Calculated properties

Formula, Symmetry, Functional, Theoretical VBM–CBM gap [eV]
Co2Pd3Pt3, Fmmm, r²SCAN, 0.00